Sc8MgC5 (space group C2/m) by r2SCAN meta-GGA => net magnetic moment μ 0.00 μB/atom
La₂MgSnO₆ (space group P2₁/c) by r2SCAN meta-GGA => net magnetic moment μ 0.00 μB/atom
Sc5Ti3N8 (space group R-3m) by r2SCAN+rVV10 => net magnetic moment μ 0.00 μB/atom
La8P4Se3 (space group C2/m) by r2SCAN+rVV10 => net magnetic moment μ 0.00 μB/atom